Calculated properties

Calculations on an O atom (neighbours In at 2.09 Å (which has 6 O), In at 2.09 Å (5 O), In at 2.23 Å (5 O); 3.59 Å from the defect) at an O vacancy (charge +2; the missing O was bonded to 3 In; nearest metals In at 2.5 Å, In at 2.9 Å, In at 3.2 Å, In at 3.6 Å and In at 3.8 Å) in amorphous In2O3 (a-In2O3) (1 eV broadening, energies calibrated against the measured ZnO peak) with r2SCAN with half a core hole (remark: such values missed their lab check; a learned potential made the glass; includes a lasting rearrangement of the glass) yield an onset of the O K-edge absorption (where the cross-section reaches 0.25 Mb) of 531.06 eV, a centroid of the O K-edge absorption (over 528 to 548 eV) of 538.22 eV, a peak energy of the O K-edge absorption (1st of 4 peaks) of 532.9 eV, a peak energy of the O K-edge absorption (2nd of 4 peaks) of 537.5 eV, a peak energy of the O K-edge absorption (3rd of 4 peaks) of 540.0 eV and a peak energy of the O K-edge absorption (4th of 4 peaks) of 545.0 eV.
Calculations on one Pd atom on free-standing monolayer 1H-MoTe2 with two Te vacancies, one in each face and as close as they can be with HSE06+rVV10 on r2SCAN+rVV10 geometries (remark: not checked against measurements; leaving the opening costs more) yield a barrier to pass through the sheet from where it lands of 0.93 eV.
Calculations on tetragonal (P42/nmc) ZrO2 with Ca on 3.12% of the cation sites and compensating vacancies on 1.56% of the O sites (clamped to the polar phase's (111) plane at +1% biaxial strain, in its own lowest orientation, one quasi-random Zr31CaO63 cell) with DFT (r2SCAN) (remark: the same calculation in r2SCAN+rVV10 missed its lab check) yield a mean static permittivity (at fixed strain) of 55.8, a static permittivity normal to the film (at fixed strain, with its fourfold axis at about 55° to the film's normal) of 38.7, a lowest principal static permittivity (at fixed strain) of 19.6, a middle principal static permittivity (at fixed strain) of 51.4 and a highest principal static permittivity (at fixed strain) of 96.4.
Calculations on rutile TiO2 with 2 In for Ti and 2 interstitial H in 8 formula units (lowest arrangement found, stress-free, space group Ima2, the ideal rutile cell's axes a ≤ b, single domain at 0 K and fixed strain) with DFT (LDA) (remark: the same calculation in r2SCAN+rVV10 missed its lab check; undoped rutile TiO2 comes out much too soft) yield a lowest principal static permittivity of 23.4, a middle principal static permittivity of 41.4 and a highest principal static permittivity of 57.5.